Simulation summary

the palladium thallium sulfide Pd<sub>3</sub>Tl<sub>2</sub>S<sub>2</sub> in No. 166 was studied in r²SCAN+rVV10, where its ρ equals 9.54 g/cm³, its ΔE vs. competing phases equals -29 meV/atom, its cohesive energy (E<sub>coh</sub>) equals 3.88 eV per atom and its DOS(E<sub>F</sub>) equals 0.46 per eV per atom.
Within r²SCAN+U, KVTeO<sub>6</sub> in No. 143 is found to have a net spin moment of 0.00 Bohr magnetons per atom.
Within r2SCAN, the tungsten rhenium aluminum silicide WRe<sub>2</sub>AlSi in No. 107 is found to have a calculated energy band gap of 0.00 eV.
Si: silicon with 2 O and 1 Si added, structure 8aa3a1 was studied in r2SCAN, where its energy relative to the starting structure equals -0.64 eV.